Calculated properties

zinc selenide, antimony incorporated on the zinc sublattice (Sb_{Zn}), N_defect = 1e20 cm^-3, charge state +1, free-carrier scattering omitted | PBEsol (partly with r²SCAN force constants) + T-matrix and Boltzmann transport (remark: the same calculation in r2SCAN missed its lab check on dopants that give free carriers; the defect's scattering is probably a little low; from a small supercell, whose images affect the defect strongly) | κ_L at 200 K 13.1 W/(m K) | κ_L at 400 K 7.36 W/(m K) | κ_L at 600 K 5.04 W/(m K)
Nb₄N₃ (I4/mmm, tetragonal), Mg in solid solution, rich limits from the elemental reference phases or the onset of spontaneous vacancy formation, neglecting secondary compound phases | RPBE on r²SCAN geometries (remark: the same calculation in r2SCAN missed its lab check) | activation energy for Nb-vacancy-mediated diffusion at equilibrium under Nb-rich conditions, referenced to the most stable site 4.65 eV | Q (V_Nb mechanism, equilibrium, N-rich, from the most stable site) 3.28 eV
monoclinic hafnium oxide, palladium incorporated on the hafnium sublattice (Pd_{Hf}), charge +2, spin 1, about C1 symmetry, nucleus: Hf with 7 O at 2.02 to 2.28 Å, 4.11 Å from the atom with the most spin | HSE06 | integrated spin magnetization in the atom's Voronoi volume -0.011 electrons | s-projected spin magnetization within the atom's PAW sphere -0.001 electrons | local p-channel spin population (PAW-sphere projection) -0.001 electrons | N_d↑ − N_d↓ in the atom's PAW sphere -0.011 electrons
thermal ALD cycle Pt(CH₂CHCH₂)₂/purge/NH₃/purge/H₂/purge for Pt growth on Pt(111), doses: 10 Pa for 2 s then 100 Pa for 10 s then 100 Pa for 10 s, with 5 s purges | a mean-field microkinetic model on r²SCAN+rVV10//rev-vdW-DF2 (worse than guessing on published processes) (remark: this model missed its lab check; the precursor already loosens a ligand as it lands; the model has no sink for the precursor's carbon, so any that stays limits growth; self-limited growth; growth that counts as self-limited may still rise with the dose) | net Pt gain per ALD cycle at a substrate temperature of 300 °C 16 atoms/nm² | net Pt gain per ALD cycle at a substrate temperature of 400 °C 7.5 atoms/nm²
cubic BN (F-43m) with Zn on 3.12% of the B sites (2.7×10²¹ cm⁻³), periodic array of neutral dopants, at the undoped r2SCAN lattice, no spin-orbit coupling | HSE06 on r²SCAN geometries (remark: not checked against measurements; its carriers are neither clearly free nor bound; the valence band edge is ill-defined) | doping-induced shift of the lowest level of the split valence band edge (minority spin) -0.603 eV | spectral weight of the lowest-energy component of the split valence band maximum in the minority-spin channel 43 % | shift of the second-lowest minority-spin VBM-derived level upon doping 0.678 eV | spectral weight of the second-lowest minority-spin level derived from the valence-band edge 52 %
rutile germanium dioxide (P4₂/mnm, tetragonal), manganese incorporated on the germanium sublattice (Mn_{Ge}), charge -1, spin 2, about D2h symmetry, nucleus: Mn with 6 O at 1.92 to 2.04 Å, part of the defect and with the most spin | r²SCAN on HSE06 geometries | integrated spin magnetization in the atom's Voronoi volume 3.666 electrons
amorphous In-Ga-Zn-O (In:Ga:Zn = 2:3:1), O atom (bonded to 1 In, 1 Ga and 1 Zn; 1.94 Å from the defect) at interstitial H (charge +1; as a hydroxyl; nearest metals Ga at 2.5 Å, In at 2.6 Å, In at 2.6 Å, In at 2.8 Å and Zn at 3.2 Å) | LAK on r²SCAN geometries (remark: such values missed their lab check; a learned potential made the glass; includes a lasting rearrangement of the glass) | ¹⁷O QCC (C_Q) -4.86 MHz
ligand-exchange pathway from Rh(CH₂CHCH₂)(CO)₂ + In(CH₃)₃ to Rh(CH₃)(CO)₂ + In(CH₂CHCH₂)(CH₃)₂ in the gas phase | transition-state theory with Eckart tunneling on PW6B95-D3(BJ)//ωB97X-D3(BJ) (remark: not checked against measurements; in ωB97M-V at 300 °C it's limited by the products' separation, so only an upper bound) | log10 of the bimolecular rate constant in cm³/(molecule·s) at 100 °C (high-pressure limit) -30.3 | log10 of the bimolecular rate constant in cm³/(molecule·s) at 200 °C (high-pressure limit) -25.6 | log10 of the bimolecular rate constant in cm³/(molecule·s) at 300 °C (high-pressure limit) -22.6 | log10 of the bimolecular rate constant in cm³/(molecule·s) at 400 °C (high-pressure limit) -20.6
hafnium carbide (Fm3̄m, cubic), interstitial chlorine atom (Clᵢ), Cl kicks out one C and occupies its site, HCl and H₂ partial pressures of 1 bar each, neglecting compound formation | r2SCAN (remark: not checked against measurements) | log₁₀ solubility of Cl (Cl/host atomic ratio) at 100 °C -74.1 | log₁₀ solubility of Cl (Cl/host atomic ratio) at 400 °C -42.9 | log₁₀ solubility of Cl (Cl/host atomic ratio) at 800 °C -28.3
diamond cubic Si (Fd-3m), Bi on Si's site next to interstitial N, charge +1, spin 1/2, about Cs symmetry, nucleus: Si with 4 Si at 2.34 to 2.36 Å, 5.73 Å from the atom with the most spin, mean of 2 alike | PBEsol on HSE06 geometries (remark: sensitive to the k-mesh) | integrated spin magnetization in the atom's Voronoi volume 0.009 electrons
α-cristobalite SiO₂(101) containing 4.9 Si–H bonds per nm², O atom (bonded to O and Si of the surface) of adsorbed atomic O, surface coverage 0.61 nm⁻² | PBEsol ΔSCF on r²SCAN+rVV10 geometries (remark: not checked against measurements; at best metastable, as a reacted form is lower; a bond of the surface opens; less sure, as electrons probably drifted into a level that the hole pulls down) | O 1s binding energy shift relative to O bonded to 2 H in gas-phase H₂O -1.15 eV
F at the fcc Cu Σ27(115)[11̄0] symmetric tilt grain boundary, most favorable interstitial site, 1 solute per 1.00 nm² of boundary | r2SCAN (remark: this method missed its lab check) | energy change on moving the solute from a substitutional site in bulk Cu to the segregation site -0.35 eV
4H-silicon carbide, niobium incorporated on the silicon sublattice (Nb_{Si}), 4H polytype, charge -1, spin 1, on the quasi-cubic site of Si, about C3v symmetry, nucleus: Si with 4 C at 1.84 to 1.92 Å, 2.9 Å from the atom with the most spin, mean of 3 alike | PBEsol on HSE06 geometries | integrated spin magnetization in the atom's Voronoi volume 0.046 electrons
hydroxylated β-Ga2O3(010), with 5.8 terminal OH and 5.8 bridging OH per nm², reaction O-H* + Ga(NMe2)3 → O-Ga(NMe2)2* + HNMe2 (first ligand exchange), 1.37 nm² cell | RPBE//r²SCAN+rVV10 (remark: not checked against measurements) | reactant adsorption energy (negative if bound) 0.39 eV | energy of reaction from isolated reactants to isolated products, at the best site identified -0.32 eV
Cd on W's site in free-standing monolayer 2H-WS2 | r²SCAN+rVV10 (remark: a lower bound, as the guest's own compounds aren't counted; not checked against measurements) | formation energy of the neutral defect (W-rich, Cd from hcp Cd) 5.69 eV | formation energy of the neutral defect (S-rich, Cd from hcp Cd) 3.14 eV
Mo(110) (clean), band of the umbrella of CH3 bonded to three Mo (one mode per cell) at the reacting site after the step Pt(MeCp)Me3 → Pt(MeCp)Me2* + Me*, slab model with a cell area of 1.1 nm² | PBEsol (remark: such values missed their lab check in r2SCAN+rVV10; other bonds also changed, which the equation doesn't show; the product may have lower forms) | harmonic normal-mode frequency 1243 cm-1